We ran r²SCAN with half a core hole on an O atom (neighbours Ga at 1.82 Å (which has 4 O), In at 2.15 Å (6 O), In at 2.18 Å (5 O)) in a-InGaZnO$_4$ at a low density of 5.24 g/cm³ (undefected host, quenched structure no. 4, broadening width 1 eV, energies corrected to reproduce the experimental peak in ZnO) (remark: such values missed their lab check; a learned potential made the glass) and found that its O K-edge absorption threshold (taken at a cross-section of 0.25 Mb) is 531.88 eV, its intensity-weighted mean energy of the O K-edge absorption (528–548 eV) is 538.85 eV, its X-ray absorption peak energy E$_p$ (O K edge, 1st of 3 peaks) is 534.0 eV, its position of the 2nd of 3 oxygen K-edge absorption peaks is 536.8 eV and its oxygen K-edge NEXAFS peak position (3rd peak out of 3) is 544.4 eV.